Computed values

| formula | symmetry | system | theory | remark | result |
|---|---|---|---|---|---|
| Pd₂Si | P6̄2m, #189 | Ti at the Pd position (Ti_Pd), the lowest of the inequivalent sites | r²SCAN | - | Ti Bader charge 1.47 e; magnetic moment on the Ti atom 0.63 μB; relaxation volume 2.8 Å^3; shortest Ti-Si interatomic distance 2.75 angstrom; shortest Ti-Pd interatomic distance 2.75 angstrom |
| adsorbed RuO₄ on bare Pd(111) | - | coverage 0.95 per nm², intact | vdW-DF2 | - | minimum O-Pd distance between adsorbate O and surface Pd 2.12 angstrom |
| Ir(cyclo[CH₂CHCHCHCHCH]) adspecies on the (100) surface of iridium | - | - | rev-vdW-DF2 | this method missed its lab check | ΔE_f (vs. Ir(s), CH₄(g), H₂(g)) 4.76 eV |
| a-InGaZnO (In:Ga:Zn = 1:4:1) | - | O atom (neighbours Ga at 1.85 Å (which has 4 O), Ga at 2.01 Å (5 O), In at 2.04 Å (6 O)), defect-free, quenched sample 7, 1 eV broadening, energy scale calibrated to ZnO's measured peak | LAK with a full core hole on r2SCAN geometries | such values missed their lab check; a learned potential made the glass | O K-edge absorption onset at a cross section of 0.25 Mb 532.22 eV; spectral centroid E_c of the oxygen K-edge absorption in the range 528 to 548 eV 538.71 eV; energy of the 1st of 2 peaks in the oxygen K-edge X-ray absorption spectrum 533.9 eV; O K-edge photoabsorption peak location (no. 2 of 2) 537.6 eV |